First-principles data

| Formula | Symmetry | Case | Theory | Remark | Result |
|---|---|---|---|---|---|
| CdSe | R3m | electrons in the conduction band | r²SCAN + SOC | - | maximum PF/τ at 300 K 1.2 ×10¹⁰ W/(m K² s); maximum PF/τ at 600 K 3.4 ×10¹⁰ W/(m K² s); maximum PF/τ at 900 K 6.1 ×10¹⁰ W/(m K² s) |
| thiospinel Co2ZnS4 | - | at 600 K | r²SCAN | - | frequency below which phonons contribute 50% of κ_L 72 cm^-1; frequency below which phonons contribute 90% of κ_L 186 cm^-1 |
| Rh2YSi | P63/mmc | - | r²SCAN | - | electron-phonon coupling strength 0.30; partial λ of the lowest three phonon branches relative to λ_tot 15 %; superconducting transition temperature 0.00 K; T_c (anisotropic) 0.00 K; electronic specific heat coefficient γ including electron-phonon enhancement 3.3 mJ/(K² mol of formula units); sum of the spin-up and spin-down DOS at the Fermi energy 0.27 per eV per atom |
| KVS2O8 | R-3 | at 300 K | r²SCAN+U | - | a-axis lattice thermal conductivity of a single 100 nm grain 2.8 W/(m·K); lattice thermal conductivity along the b axis within a single 100 nm grain 2.8 W/(m·K); lattice contribution to the thermal conductivity along c within one grain of size 100 nm 0.80 W/(m·K) |
| InPSeS3 | P1 | at 300 K | r²SCAN+rVV10 | - | a-axis lattice thermal conductivity of a single 100 nm grain 1.7 W/(m·K); lattice thermal conductivity along the b axis within a single 100 nm grain 1.8 W/(m·K); lattice contribution to the thermal conductivity along c within one grain of size 100 nm 1.9 W/(m·K) |
| Sc4Ba3O9 | R-3m | - | r²SCAN | - | percentage change in lattice constant a for a volume change of 1% 0.34; axial strain ε_c (%) at a volume strain of 1% 0.32 |
| Ta2Ir2InSb | I-42d | - | r²SCAN | signs depend on the cell's orientation | piezoelectric stress coefficient e14 0.78 C/m²; piezoelectric stress coefficient e36 0.81 C/m² |
| orthorhombic TaBiO4 | - | at 300 K | r²SCAN | - | median phonon mean free path for heat conduction 8.8 nm; median heat-carrier speed 1.9 km s⁻¹; κ-weighted median phonon relaxation time 5.6 ps |